Computed values

Compound	System	Theory	Remark	Result
the reaction (CH3)3CNH2* → CH3C(CH2)(CH3)NH2* + H* on Rh(111) precovered with 1.9 (EtCp) per nm²	1.57 nm² cell	harmonic transition-state theory on RPBE//rev-vdW-DF2	may be too fast, as any rise to the separated fragments isn't counted	lg(k_fwd/s⁻¹) at 200 °C -3.0; lg(k_fwd/s⁻¹) at 300 °C -0.3; lg(k_fwd/s⁻¹) at 400 °C 1.6
breakdown of Al(CH3)3* into Al(CH3)2* and CH3* on an Mo(321) surface carrying a preadsorbed Cl layer of 7.2 atoms per nm²	surface cell area 1.11 nm²	harmonic transition-state theory on RPBE//rev-vdW-DF2	an adsorbed state may be short-lived; the layer rearranges into a higher form than its reference, and a lower one may exist; may be too fast, as any rise to the separated fragments isn't counted; the reactant is unbound in this method, so this means little	lg(k_fwd/s⁻¹) at 200 °C 13.0; lg(k_fwd/s⁻¹) at 300 °C 13.1; lg(k_fwd/s⁻¹) at 400 °C 13.1
CH2CHCHCH2 loss from Ru(CH2CHCHCH2)(CO)3* to give Ru(CO)3* and CH2CHCHCH2* on Ru(0001) with a pre-existing adlayer of 1.9 CH2CHCHCH2 per nm²	surface cell area 1.59 nm²	harmonic transition-state theory on r²SCAN+rVV10//rev-vdW-DF2	the same calculation in rev-vdW-DF2 missed its lab check on clean surfaces' barriers; a ligand is bound by another atom than usual; may be too fast, as any rise to the separated fragments isn't counted	lg(k_fwd/s⁻¹) at 200 °C 2.2; lg(k_fwd/s⁻¹) at 300 °C 4.1; lg(k_fwd/s⁻¹) at 400 °C 5.4
the reaction cyclo[C(CH3)CH(O)CHCHCH]* + O* → cyclo[C(CH3)CH(O)CHCCH]* + OH* on Ir(100)	-	harmonic transition-state theory on RPBE//rev-vdW-DF2	the barrier may be too low, as DFT didn't follow the whole path	log10 of the forward rate constant in s⁻¹ at 200 °C, per site at unit coverages 1.1; log10 of the forward rate constant in s⁻¹ at 300 °C, per site at unit coverages 3.1; log10 of the forward rate constant in s⁻¹ at 400 °C, per site at unit coverages 4.6; lg(k_rev/s⁻¹) at 300 °C, site-normalised, unit coverages 5.2